| Formula | Space group | Case | Method | Remark | Result |
|---|---|---|---|---|---|
| BaSrF4(100) slab | P4/nmm | 8.4 Å thick film | PBE | doubtful: it includes the strain energy of another functional's geometry | E_surf 0.44 J/m2 |
| CdHgSe2(11-20) slab | P3m1 | 8.7 Å thick film | PBE | - | electron affinity (EA) 4.46 eV |
| wurtzite AlP | P6_3mc | - | r2SCAN | - | mean atomic volume 20.6 Å³ per atom |
| Ba2PdO3(100) slab | Immm | 7.7 Å thick film | PBEsol | doubtful: it includes the strain energy of another functional's geometry | E_surf 1.05 J/m2 |
| hcp Os(10-10) slab | - | 9.4 Å thick film | PBEsol | - | density of electronic states g(E) within roughly 0.2 eV on either side of the Fermi level 0.974 states/eV per atom |
| MgZn3O4 | Pm | neutral Zn vacancy (site 3 of 3), 32-atom cell | PBEsol+U | - | total spin magnetic moment of the cell 2 μB; max. atomic spin moment ms 0.276 μB |
| NbMo2(0001) slab | P-3m1 | 11.2 Å thick film | rVV10 | doubtful: it includes the strain energy of another functional's geometry | E_surf 3.37 J/m2 |
| Rb12IClBr10 | C2/m | - | PBEsol+D3 | - | conduction-band effective mass 0.31 mₑ |